DFT results

When an O atom (bonded to 2 In and 1 Ga; to 3 In and 1 Ga without the defect; 3.19 Å from the defect) at interstitial H (charge -1; as a hydroxyl; nearest metals Zn at 2.5 Å, In at 2.7 Å, In at 2.7 Å, Ga at 2.9 Å and Ga at 3.6 Å) in InGaZnO₄ (amorphous, low density, 4.75 g/cm³) is calculated with r2SCAN (remark: not checked against measurements; a learned potential made the glass; it may ionize in a larger cell; metals trap two of the electrons, and in HSE06 such forms are almost never as stable as charge +1; without the cell's charged background, about 0.2 eV higher per unit of positive charge; with the core hole its sign may differ), the O 1s binding energy shift in the initial-state approximation, relative to the O mean in the pristine film is -1.01 eV and the initial-state ΔBE(O 1s) vs. the same atom without the defect is -0.54 eV.